Simulation summary

DFT (r2SCAN) gives Sn2MgCaO6 (R-3) a total magnetic moment per atom of 0.00 Bohr magnetons per atom. hybrid DFT (HSE06) predicts that Au2NaKTe2 (Ibam) has a calculated direct band gap of 2.64 eV. r²SCAN+rVV10, from the optical spectrum predicts that ThTe5 (Cmcm) has an ωp,intra of 5.84 eV. the Bethe-Salpeter equation (on r²SCAN's bands) predicts that LuNa3I6 (C2) has a total oscillator strength per unit volume of the lowest-energy bright exciton of 0.70 per nm³, a singlet–triplet energy gap ΔEST of 174.0 meV, a first bright exciton's oscillator strength in its most strongly absorbed polarisation of 2.1 per nm³, a S1 exciton binding energy (BSE) of 0.985 eV and an energy of the first bright exciton relative to the lowest singlet exciton of 139 meV. the Bethe-Salpeter equation (on r²SCAN's bands, from G0W0's gap) predicts that MgTi2O10P2 (P21/c) (gap: G0W0) has a calculated optical gap (first bright exciton, based on the G₀W₀ band gap) of 4.97 eV. DFT (r2SCAN) gives Ga2TlCl7 (C2) a maximum phonon frequency ω_max at the Gamma point (no NAC) of 406 cm⁻¹, a frequency of the most intense Raman mode in the 120–400 cm⁻¹ range of 361 cm⁻¹, a Raman efficiency of the most intense line between 120 and 400 cm⁻¹ of 119.5 10⁻⁹ per cm and steradian, a differential Raman cross-section per unit volume summed over all non-LO lines between 120 and 400 cm⁻¹ of 313.8 10⁻⁹ per cm and steradian and an area of the most intense Raman band in the 120–400 cm⁻¹ range as a percentage of the full-spectrum area of 24 %. Measurements on Ag2O (cubic, Pn-3m) find a density of 7.22 g/cm³ (298 K). DFT (r2SCAN) predicts that Ag2O (Fm-3m) has a density ρ of 8.28 g/cm^3, a decomposition energy ΔEd (compound minus competing phases) of 258 meV/atom and a density of states at the Fermi level of 0.36 per eV per atom. r²SCAN+rVV10 gives In6Cd4Rb3 (I4/mmm) an E_f of -0.05 eV/atom.